| Crystal | Space group | Theory | Result |
|---|---|---|---|
| zirconium copper antimonide Zr₂CuSb₃ | #115 | r2SCAN, for its lowest face | γ_s 0.68 J/m2; work function 4.66 eV |
| nickel indium oxide Ni₂InO₄ | #227 | r2SCAN, for its lowest face | γ_s 1.17 J/m2; work function 4.98 eV |
| silver cadmium tin telluride Ag₂CdSnTe₄ | #121 | r2SCAN+rVV10, for its lowest face | γ_s 0.30 J/m2; ionization potential of the surface 5.20 eV |
| calcium neodymium manganese oxide Ca₃NdMn₄O₁₂ | #6 | r2SCAN, for its lowest face | γ_s 1.34 J/m2; work function 5.34 eV |
| chalcopyrite CuGaS₂ | - | r2SCAN, for its lowest face | γ_s 0.54 J/m2; ionization potential of the surface 5.49 eV |
| scandium indium oxide Sc₂In₄O₉ | #165 | r2SCAN, for its lowest face | γ_s 1.31 J/m2; ionization potential of the surface 6.01 eV |
| CuAl₃As₂Se₂ | #115 | r2SCAN, for its lowest face | γ_s 0.32 J/m2; ionization potential of the surface 6.00 eV |
| zirconium aluminum germanide Zr₂AlGe | #11 | r2SCAN, for its lowest face | γ_s 1.66 J/m2; work function 4.26 eV |
| MgHgSi₂P₄ | #82 | r2SCAN+rVV10, for its lowest face | γ_s 0.95 J/m2 |
| BiSc4Se3 | Pmmm | r2SCAN+rVV10, for its lowest face | γ_s 0.54 J/m2; work function 3.23 eV |
| intermetallic LiEr₃Ir₂ | #123 | r2SCAN, for its lowest face | γ_s 0.58 J/m2; work function 3.10 eV |
| ordered Cs₀.₅Na₂.₅Bi | #156 | r2SCAN+rVV10, for its lowest face | γ_s 0.15 J/m2 |